First-principles data

| Crystal | Space group | Method | Modulus of elasticity in shear [GPa] | E-modulus [GPa] |
|---|---|---|---|---|
| KCs2 | P4_2/mnm, no. 136 | r2SCAN | 1 | 3 |
| ordered Li2Hg0.5Cd1.5S3 | P4_2cm, no. 101 | r2SCAN+rVV10 | 20 | 52 |